Calculations on the recoil ejection of Ti from the surface of initially bare TiN(100), then modified (N replaced by O: 8.4 per nm²) (kick along the outward normal to the Ti atom, which has 2 Ti-N and 3 Ti-O bonds to the surface and lies 0.36 Å below the highest atom, 0.71 nm² cell at 0 K, one trajectory after a recoil of 6.922 eV) with r2SCAN molecular dynamics yield a force pulling the Ti back (at 10.02 fs) of 2.10 eV/Å, a force pulling the Ti back (at 21.41 fs) of 2.49 eV/Å, a force pulling the Ti back (at 34.43 fs) of 2.65 eV/Å, a force pulling the Ti back (at 47.39 fs) of 2.05 eV/Å, a force pulling the Ti back (at 67.04 fs) of 1.18 eV/Å and a force pulling the Ti back (at 86.69 fs) of 0.70 eV/Å.